Computed values

formula & case & functional & remark & result \\
\hline
amorphous Si3N4 with 4.3 NH2 and 4.3 NH per nm² & H2O adsorbed on a full inhibitor layer of acetylacetone (enol) (bound by Hacac + NH2* → C5H7O2* + NH3; 3.4 per nm²), 1.16 nm² cell & r²SCAN+rVV10 & one patch of a glass that a learned potential made; the slab has a lower form & Δμ per cell on adsorption (positive for positive end outward) -0.27 e Å; zero-point energy (ZPE) contribution to the adsorption energy 0.08 eV; entropy change on adsorption (harmonic approximation, 250 °C, 1 bar) -130 J/(mol K) \\
(2×1)-O/Mo(110) with 1/2 ML of O at 3-fold sites & H2 adsorbed, 1.12 nm² of surface per supercell & r²SCAN+rVV10 & - & Δμ per cell on adsorption (positive for positive end outward) 0.05 e Å; work function change upon adsorption -0.09 eV; zero-point energy (ZPE) contribution to the adsorption energy 0.11 eV; entropy change on adsorption (harmonic approximation, 250 °C, 1 bar) -119 J/(mol K) \\
methylated a-SiO₂ representing SiOCH, with surface densities of 2.8 nm⁻² for Si-CH₃ and 1.4 nm⁻² for OH & H2 adsorbed on a full inhibitor layer of CF3COOH (bound by CF3COOH + OH* → C2O2F3* + H2O; 0.7 per nm²), 1.45 nm² of surface per supercell & r²SCAN+rVV10 & one patch of a glass that a learned potential made; the slab may have a lower form & Δμ per cell on adsorption (positive for positive end outward) 0.00 e Å; zero-point energy (ZPE) contribution to the adsorption energy 0.04 eV; entropy change on adsorption (harmonic approximation, 250 °C, 1 bar) -58 J/(mol K) \\
clean Ru(0001) surface & TaCl5 adsorbed, 1.01 nm² of surface per supercell & r²SCAN+rVV10 & - & Δμ per cell on adsorption (positive for positive end outward) -0.21 e Å; work function change upon adsorption 0.31 eV; zero-point energy (ZPE) contribution to the adsorption energy 0.01 eV; entropy change on adsorption (harmonic approximation, 250 °C, 1 bar) -188 J/(mol K) \\
amorphous Al₂O₃ with 7.2 OH/nm² & WCl5 adsorbed, 1.11 nm² of surface per supercell & r²SCAN+rVV10 & includes a surface proton's move; one patch of a glass that a learned potential made; the adsorbed molecule has a nearly broken bond; the slab has a lower form & Δμ per cell on adsorption (positive for positive end outward) -0.91 e Å; zero-point energy (ZPE) contribution to the adsorption energy 0.07 eV; entropy change on adsorption (harmonic approximation, 250 °C, 1 bar) -211 J/(mol K) \\
bare TiN(100) & butanoic acid adsorbed, 1.16 nm² cell & r²SCAN+rVV10 & - & Δμ per cell on adsorption (positive for positive end outward) 0.26 e Å; work function change upon adsorption -0.43 eV; zero-point energy (ZPE) contribution to the adsorption energy -0.02 eV; entropy change on adsorption (harmonic approximation, 250 °C, 1 bar) -189 J/(mol K) \\
clean W(110) surface & H2O adsorbed on a full inhibitor layer of butanal (bound by butanal → C4H7O* + ½ H2; 4.0 per nm²), 1.48 nm² of surface per supercell & r²SCAN+rVV10 & - & Δμ per cell on adsorption (positive for positive end outward) 0.06 e Å; work function change upon adsorption -0.07 eV; zero-point energy (ZPE) contribution to the adsorption energy 0.13 eV; entropy change on adsorption (harmonic approximation, 250 °C, 1 bar) -167 J/(mol K) \\
amorphous HfO₂ with 6.7 OH/nm² & tricarbonyl(trimethylenemethane)ruthenium adsorbed, 1.19 nm² of surface per supercell & r²SCAN+rVV10 & one patch of a glass that a learned potential made & Δμ per cell on adsorption (positive for positive end outward) -0.07 e Å; zero-point energy (ZPE) contribution to the adsorption energy 0.02 eV; entropy change on adsorption (harmonic approximation, 250 °C, 1 bar) -174 J/(mol K) \\
clean Cu(111) surface & H2 adsorbed on a full inhibitor layer of butylphosphonic acid (bound by BuPO3H2 → PC4H10O3* + ½ H2; 5.4 per nm²), 1.48 nm² of surface per supercell & r²SCAN+rVV10 & includes a rearrangement of the surface & Δμ per cell on adsorption (positive for positive end outward) 0.00 e Å; work function change upon adsorption 0.00 eV; zero-point energy (ZPE) contribution to the adsorption energy 0.03 eV; entropy change on adsorption (harmonic approximation, 250 °C, 1 bar) -43 J/(mol K) \\
clean Co(0001) surface & H2 adsorbed on a full inhibitor layer of bis(dimethylamino)dimethylsilane (bound by SiMe2(NMe2)2 → SiC6H17N2* + ½ H2; 0.7 per nm²), 1.47 nm² of surface per supercell & r²SCAN+rVV10 & includes a rearrangement of the surface & Δμ per cell on adsorption (positive for positive end outward) -0.13 e Å; work function change upon adsorption 0.16 eV; zero-point energy (ZPE) contribution to the adsorption energy 0.10 eV; entropy change on adsorption (harmonic approximation, 250 °C, 1 bar) -114 J/(mol K) \\
Si(110) at 1 ML H coverage (one H on every top-layer Si) & GeH4 adsorbed, 1.25 nm² of surface per supercell & r²SCAN+rVV10 & - & Δμ per cell on adsorption (positive for positive end outward) 0.01 e Å; zero-point energy (ZPE) contribution to the adsorption energy 0.02 eV; entropy change on adsorption (harmonic approximation, 250 °C, 1 bar) -103 J/(mol K) \\
Si0.5Ge0.5(100), with OH on each dimer's Si and H on its Ge, on alternate sides of the row & (dimethylamino)trimethylsilane adsorbed, 1.22 nm² cell & r²SCAN+rVV10 & one random arrangement of the alloy & Δμ per cell on adsorption (positive for positive end outward) 0.35 e Å; zero-point energy (ZPE) contribution to the adsorption energy 0.04 eV; entropy change on adsorption (harmonic approximation, 250 °C, 1 bar) -189 J/(mol K) \\
disordered RuO₂ adlayer on Ru(0001) with surface OH coverage of 3.8 per nm² (model of native RuOx on Ru) & acetylacetone (enol) adsorbed, 1.57 nm² of surface per supercell & r²SCAN+rVV10 & one patch of a glass that a learned potential made & Δμ per cell on adsorption (positive for positive end outward) 0.73 e Å; work function change upon adsorption -0.83 eV; zero-point energy (ZPE) contribution to the adsorption energy 0.07 eV; entropy change on adsorption (harmonic approximation, 250 °C, 1 bar) -205 J/(mol K) \\
amorphous WO3 with 4.1 OH per nm² (a model of tungsten's native oxide), carrying the product of Mo(CO)6 → Mo(CO)5* + CO & H2 adsorbed, 1.46 nm² cell & r²SCAN+rVV10 & one patch of a glass that a learned potential made; the precursor's own reaction is doubtful & Δμ per cell on adsorption (positive for positive end outward) 0.00 e Å; zero-point energy (ZPE) contribution to the adsorption energy 0.05 eV; entropy change on adsorption (harmonic approximation, 250 °C, 1 bar) -73 J/(mol K) \\
(3 NH₂ + 1 NH₃) per 4 top Al atoms on AlN(0001) & (dimethylamino)trimethylsilane adsorbed, 1.00 nm² of surface per supercell & r²SCAN+rVV10 & the polar slab has an unscreened field & Δμ per cell on adsorption (positive for positive end outward) 0.10 e Å; zero-point energy (ZPE) contribution to the adsorption energy 0.03 eV; entropy change on adsorption (harmonic approximation, 250 °C, 1 bar) -177 J/(mol K) \\
native oxide of Co metal (wurtzite CoO(0001) model, 5.7 bridging OH groups per nm²) & aniline adsorbed, 1.40 nm² of surface per supercell & r²SCAN+rVV10 & includes a rearrangement of the surface & Δμ per cell on adsorption (positive for positive end outward) 0.09 e Å; zero-point energy (ZPE) contribution to the adsorption energy 0.05 eV; entropy change on adsorption (harmonic approximation, 250 °C, 1 bar) -189 J/(mol K) \\
bare Ir(111) & H2 adsorbed, 1.02 nm² cell & r²SCAN+rVV10 & - & Δμ per cell on adsorption (positive for positive end outward) 0.03 e Å; work function change upon adsorption -0.05 eV; zero-point energy (ZPE) contribution to the adsorption energy 0.02 eV; entropy change on adsorption (harmonic approximation, 250 °C, 1 bar) -38 J/(mol K) \\
Ge(100)-(2×1), with one H on each dimer atom & methylsilane adsorbed, 1.28 nm² cell & r²SCAN+rVV10 & - & Δμ per cell on adsorption (positive for positive end outward) 0.09 e Å; zero-point energy (ZPE) contribution to the adsorption energy 0.02 eV; entropy change on adsorption (harmonic approximation, 250 °C, 1 bar) -127 J/(mol K) \\
clean Pt(111) surface & bis(cyclopentadienyl)dihydridomolybdenum adsorbed, 1.07 nm² of surface per supercell & r²SCAN+rVV10 & its electronic state is in doubt; the adsorbed molecule has a nearly broken bond & Δμ per cell on adsorption (positive for positive end outward) 1.16 e Å; work function change upon adsorption -1.97 eV; zero-point energy (ZPE) contribution to the adsorption energy -0.04 eV; entropy change on adsorption (harmonic approximation, 250 °C, 1 bar) -212 J/(mol K) \\
amorphous Si₂N₂O substrate exposing 1.7 NH₂, 3.4 OH and 3.4 NH sites per square nanometer & (dimethylamino)trimethylsilane adsorbed, 1.18 nm² of surface per supercell & r²SCAN+rVV10 & one patch of a glass that a learned potential made; the slab has a lower form & Δμ per cell on adsorption (positive for positive end outward) 0.33 e Å; zero-point energy (ZPE) contribution to the adsorption energy 0.05 eV; entropy change on adsorption (harmonic approximation, 250 °C, 1 bar) -191 J/(mol K) \\
bare C54-phase TiSi₂(001) & (cyclopentadienyl)tris(dimethylamido)hafnium adsorbed, 1.57 nm² of surface per supercell & r²SCAN+rVV10 & the adsorbed molecule has a nearly broken bond; the slab has a lower form & Δμ per cell on adsorption (positive for positive end outward) 0.40 e Å; work function change upon adsorption -0.49 eV; zero-point energy (ZPE) contribution to the adsorption energy 0.03 eV; entropy change on adsorption (harmonic approximation, 250 °C, 1 bar) -271 J/(mol K) \\